Computed values

According to DFT (PBEsol), cubic GaCuHf2 (Fm-3m) has a volume per atom of 17.0 A^3/atom.
According to hybrid DFT (HSE06), Sc8As3PSb4 (I4/mmm) has a volume per atom of 22.7 A^3/atom.
At the DFT (PBEsol) level, rhombohedral Mn2MgF6 (R-3) shows a volume per atom of 15.2 A^3/atom.
At the PET-OMat-S (machine-learned potential) level, tetragonal AuPtLaSi2 (P4/nmm) shows a volume per atom of 19.1 A^3/atom.
According to hybrid DFT (HSE06), Rb2HOCl (P21/m) has a volume per atom of 25.0 A^3/atom.
According to DFT (r2SCAN), monoclinic Al4GaAs4Sb (Cm) has a volume per atom of 24.1 A^3/atom.
According to DFT (r2SCAN), Sr2ScNbO6 (P21/c) has a volume per atom of 13.1 A^3/atom.
At the DFT (r2SCAN) level, Rh3Co3Ru2 (P2/m) shows a volume per atom of 13.0 A^3/atom.
At the DFT (PBEsol) level, orthorhombic CdGeAsP (I2_12_12_1) shows a volume per atom of 23.5 A^3/atom.
According to DFT (PBEsol), tetragonal ZnPd2Sc3 (P4/mmm) has a volume per atom of 17.6 A^3/atom.
At the DFT (r2SCAN) level, orthorhombic CuBaAs (Cmcm) shows a volume per atom of 25.1 A^3/atom.
At the hybrid DFT (HSE06) level, monoclinic CdAg2GeSTe3 (Cm) shows a volume per atom of 29.8 A^3/atom.
At the DFT (PBEsol) level, tetragonal Fe3V2Ta (P4/mmm) shows a volume per atom of 12.1 A^3/atom.
At the MACE-MPA-0 (machine-learned potential) level, trigonal TlHgCsCl6 (P312) shows a volume per atom of 37.7 A^3/atom.
According to DFT (PBEsol), tetragonal Pt2ZrSi2 (P4/nmm) has a volume per atom of 15.9 A^3/atom.
At the r²SCAN+rVV10 level, CoPdGe2Si2 (R3m) shows a volume per atom of 15.0 A^3/atom.